magnesium hafnium boride MgHfB₄ [Pmmm], Ti substitutional on Hf (Ti_Hf), 12.5% Ti | DFT-r2SCAN | lattice constant a 3.111 Å | lattice constant b 3.459 Å | lattice constant c 5.359 Å | mean distance from the doped site to its 12 nearest neighbours 2.469 Å | change in volume per atom -0.866 %
vanadium tantalum carbide VTaC₂ [P4/mmm], neutral N interstitial defect (Nᵢ), 32-atom cell, from the pure elements | DFT-PBE (remark: doubtful: it includes the strain energy of another functional's geometry) | defect formation energy 4.42 eV
TiZrHfGeO₈ [I4̄], neutral H interstitial defect (Hᵢ), 24-atom cell, from the pure elements | DFT-PBE (remark: doubtful: it includes the strain energy of another functional's geometry) | defect formation energy 2.10 eV
V-Fe compound VFe [Pm3̄m], (1 1 0)-oriented surface, 16.1 Å film | r2SCAN+rVV10 (remark: doubtful) | work function 4.55 eV
WSTe [P6₃mc], freestanding sheet, 1 layer | PET-OMat-S+D3(BJ) (machine-learned potential) | cleavage energy 0.62 J/m2
ZrTiP2Cl2 [Pmm2], sheet, 2 layers | PBE+D3(BJ) | mean distance to the nearest neighbour 2.498 Å | height between the outermost atoms 12.69 Å | mean spacing of the layers 7.290 Å
(1 0 0) tetragonal rutile vanadium(IV) oxide surface, 9.1 Å film | DFT-PBE (remark: doubtful: it includes the strain energy of another functional's geometry) | surface energy 0.60 J/m2
cadmium zirconate (CdZrO₃) [R32] | DFT-PBE | lattice constant a 5.653 Å | lattice constant c 14.90 Å | density 6.081 g/cm³ | mean distance to the nearest neighbour 2.141 Å | mean distance from Zr to its 6 nearest neighbours 2.131 Å
Na3AgIn2 [Fd-3m], neutral In vacancy, 24-atom cell | DFT-PBEsol | density of states within about 0.4 eV of the Fermi level 0.387 states/eV per atom
(112̄0) ordered Cd₀.₅Zn₀.₅Te surface [R3m], 9.0 Å film | r2SCAN+D3(BJ) | calculated band gap 1.95 eV
(112̄0) Ga₂NAs surface [R3m], 7.1 Å film | DFT-r2SCAN (remark: doubtful: it includes the strain energy of another functional's geometry) | surface energy 0.24 J/m2
ZrWC [P3m1] | DFT-PBE | lattice constant a 3.144 Å | lattice constant c 5.081 Å | density 10.96 g/cm³ | mean distance to the nearest neighbour 2.198 Å | shortest distance between two atoms 2.154 Å
ordered In₁.₅Al₀.₅O₃ [R3], Ge substitutional on In (Ge_In) (site 3 of 3), 16.7% Ge | DFT-PBE (remark: doubtful) | net spin moment of the cell 0.093 μB | largest spin moment on one atom 0.026 μB
TaNbC2 [P-6m2] | DFT-r2SCAN | energy of formation -0.58 eV/atom
(0001) rhombohedral elemental bismuth surface [R3̄m], 15.5 Å film | PBE+D3(BJ) | work function 4.06 eV; vs lab value: Bi (rhombohedral, R-3m): work function 4.34 eV
bismuth indium hydride BiInH₆ [P4/mmm], neutral Bi monovacancy (V_Bi), 32-atom cell | DFT (LDA) | density of states within about 0.4 eV of the Fermi level 0.099 states/eV per atom